Calculated properties

According to r2SCAN+rVV10, the CdTe(110)/InGaSb2(112) [zincblende (110)] heterojunction, coincidence cell 2 (remark: not checked against measurements) has a valence-band edge of CdTe above that of InGaSb2 of -0.73 eV and a conduction-band edge of CdTe above that of InGaSb2 of 0.34 eV.
At the r2SCAN+rVV10 with HSE06 band edges level, P3121 BaZnO2(01-12) on F-43m CdSe(100) shows a valence-band edge of BaZnO2 above that of CdSe of -0.72 eV and a conduction-band edge of BaZnO2 above that of CdSe of 1.87 eV.
According to r2SCAN+rVV10 with HSE06 band edges, I4/mmm Dy2O2Te(103) on P4mm BaTiO3(110) (remark: 4f levels left out) has a valence-band edge of Dy2O2Te above that of BaTiO3 of 2.58 eV and a conduction-band edge of Dy2O2Te above that of BaTiO3 of 0.96 eV.
At the r2SCAN+rVV10 with HSE06 band edges level, the CdTe(110)/YScO3(001) heterojunction shows a valence-band edge of CdTe above that of YScO3 of 1.93 eV and a conduction-band edge of CdTe above that of YScO3 of -3.09 eV.
At the r2SCAN+rVV10 with HSE06 band edges level, the HgF2(110)/monoclinic Al2O3(100) heterojunction shows a valence-band edge of HgF2 above that of Al2O3 of -0.92 eV and a conduction-band edge of HgF2 above that of Al2O3 of -5.07 eV.
According to r2SCAN+rVV10 with HSE06 band edges, the BaZnO2(10-10)/Si(111) heterojunction has a valence-band edge of BaZnO2 above that of Si of -2.24 eV and a conduction-band edge of BaZnO2 above that of Si of 0.63 eV.
According to r2SCAN+rVV10 with HSE06 band edges, F-43m AlSb(110) on P63/mmc BN(0001) has a valence-band edge of AlSb above that of BN of 1.69 eV and a conduction-band edge of AlSb above that of BN of -2.27 eV.
At the r2SCAN+rVV10 with HSE06 band edges level, the In4Se3(100)/RbErS2(10-11) heterojunction (remark: 4f levels left out) shows a valence-band edge of In4Se3 above that of RbErS2 of 1.15 eV and a conduction-band edge of In4Se3 above that of RbErS2 of -1.39 eV.
At the r2SCAN+rVV10 with HSE06 band edges level, the PtO2(010)/YBO3(100) heterojunction shows a valence-band edge of PtO2 above that of YBO3 of 1.18 eV and a conduction-band edge of PtO2 above that of YBO3 of -3.82 eV.
According to r2SCAN+rVV10 with HSE06 band edges, the SrTiO3(100)/orthorhombic BaTiO3(100) heterojunction has a valence-band edge of SrTiO3 above that of BaTiO3 of 0.09 eV and a conduction-band edge of SrTiO3 above that of BaTiO3 of -0.09 eV. In experiments on the interface of SrTiO3 with BaTiO3, the valence band offset is 0 eV (in size).
According to r2SCAN+rVV10 with dielectric-dependent hybrid r2SCAN band edges, the InAs(110)/InGaAs2(100) [zincblende (110)] heterojunction, coincidence cell 3 (remark: this method missed its lab check) has a valence-band edge of InAs above that of InGaAs2 of -0.03 eV and a conduction-band edge of InAs above that of InGaAs2 of -0.33 eV.
According to r2SCAN+rVV10 with HSE06 band edges, the B4C(010)/rhombohedral GeTe(11-20) heterojunction has a valence-band edge of B4C above that of GeTe of -2.05 eV and a conduction-band edge of B4C above that of GeTe of 1.03 eV.
According to r2SCAN+rVV10 with HSE06 band edges, the InGaZnO4(11-20)/Ag2GeO3(010) heterojunction has a valence-band edge of InGaZnO4 above that of Ag2GeO3 of -0.63 eV and a conduction-band edge of InGaZnO4 above that of Ag2GeO3 of 1.11 eV.
According to r2SCAN+rVV10 with HSE06 band edges, F-43m AlSb(110) on F-43m AlP(110) has a valence-band edge of AlSb above that of AlP of 1.16 eV and a conduction-band edge of AlSb above that of AlP of 0.45 eV.
According to r2SCAN+rVV10 with HSE06 band edges, the TiO2(112) (I4_1/amd)/Sb2Se3(100) heterojunction has a valence-band edge of TiO2 above that of Sb2Se3 of -2.80 eV and a conduction-band edge of TiO2 above that of Sb2Se3 of -0.55 eV. Experimentally, the interface of TiO2 with Sb2Se3 has a conduction band offset of 0.74 eV (Sb2Se3's edge is the higher, film, from valence band offset and separately derived band gaps, HAXPES Kraut method).
According to r2SCAN+rVV10 with HSE06 band edges, the CaMoO4(101)/SnWO4(110) heterojunction has a valence-band edge of CaMoO4 above that of SnWO4 of -1.05 eV and a conduction-band edge of CaMoO4 above that of SnWO4 of 1.99 eV.
At the r2SCAN+rVV10 with HSE06 band edges level, the TiS2(0001)/Ba2CaWO6(101) heterojunction shows a valence-band edge of TiS2 above that of Ba2CaWO6 of 0.43 eV and a conduction-band edge of TiS2 above that of Ba2CaWO6 of -3.20 eV.
At the r2SCAN+rVV10 with HSE06 band edges level, Fddd Sc2Se3(001) on Pnma MoO3(100) shows a valence-band edge of Sc2Se3 above that of MoO3 of 2.97 eV and a conduction-band edge of Sc2Se3 above that of MoO3 of 1.02 eV.
At the r2SCAN+rVV10 with HSE06 band edges level, the PbS(100)/tetragonal ZrO2(001) heterojunction shows a valence-band edge of PbS above that of ZrO2 of 4.43 eV.
At the r2SCAN+rVV10 with HSE06 band edges level, Pnma GaO2H(100) on P213 FeSi(100) shows a valence-band edge of GaO2H above that of FeSi of -3.77 eV and a conduction-band edge of GaO2H above that of FeSi of 0.30 eV.
According to r2SCAN+rVV10 with HSE06 band edges, F-43m InAs(100) on P3121 BaZnO2(01-12) has a valence-band edge of InAs above that of BaZnO2 of 2.12 eV and a conduction-band edge of InAs above that of BaZnO2 of -1.57 eV.
According to r2SCAN+rVV10 with HSE06 band edges, the Ta2O5(110)/SrTiO3(100) heterojunction has a valence-band edge of Ta2O5 above that of SrTiO3 of -0.27 eV and a conduction-band edge of Ta2O5 above that of SrTiO3 of 1.08 eV.
At the HSE06 level, the CdGeAs2(110)/AgInS2(110) heterojunction (remark: not checked against measurements) shows a valence-band edge of CdGeAs2 above that of AgInS2 of 0.90 eV and a conduction-band edge of CdGeAs2 above that of AgInS2 of -0.11 eV.
According to r2SCAN+rVV10 with HSE06 band edges, the GeS(001)/Lu2WO6(001) heterojunction has a valence-band edge of GeS above that of Lu2WO6 of 3.11 eV and a conduction-band edge of GeS above that of Lu2WO6 of 0.06 eV.
According to r2SCAN+rVV10 with HSE06 band edges, the Pb2ZrTiO6(110) [perovskite (100)]/Cu2ZnSnSe4(100) heterojunction has a valence-band edge of Pb2ZrTiO6 above that of Cu2ZnSnSe4 of -0.27 eV.
According to r2SCAN+rVV10 with HSE06 band edges, the GeSe(001)/KCl(110) heterojunction has a valence-band edge of GeSe above that of KCl of 3.09 eV and a conduction-band edge of GeSe above that of KCl of -2.17 eV.
According to r2SCAN+rVV10 with HSE06 band edges, the IrF3(0001)/Ba3As2O8(0001) heterojunction has a valence-band edge of IrF3 above that of Ba3As2O8 of 1.77 eV and a conduction-band edge of IrF3 above that of Ba3As2O8 of -1.27 eV.
At the r2SCAN+rVV10 with HSE06 band edges level, the Ba3TiS5(001)/PbSe(100) heterojunction shows a valence-band edge of Ba3TiS5 above that of PbSe of -0.97 eV.
At the r2SCAN+rVV10 with HSE06 band edges level, the BeSiN2(010)/tetragonal HfO2(100) heterojunction shows a valence-band edge of BeSiN2 above that of HfO2 of 1.26 eV and a conduction-band edge of BeSiN2 above that of HfO2 of 1.46 eV.
At the r2SCAN+rVV10 with HSE06 band edges level, the SiO2(100) (P4_12_12)/ZnSe(110) heterojunction shows a valence-band edge of SiO2 above that of ZnSe of -2.35 eV and a conduction-band edge of SiO2 above that of ZnSe of 2.86 eV.
According to r2SCAN+rVV10 with HSE06 band edges, the Pr2O2S(0001)/hexagonal MoTe2(0001) heterojunction (remark: 4f levels left out) has a valence-band edge of Pr2O2S above that of MoTe2 of -0.50 eV and a conduction-band edge of Pr2O2S above that of MoTe2 of 2.16 eV.
According to HSE06, the cubic ZnS(110)/ZnGeP2(110) heterojunction (remark: not checked against measurements) has a valence-band edge of ZnS above that of ZnGeP2 of -1.26 eV and a conduction-band edge of ZnS above that of ZnGeP2 of 0.28 eV.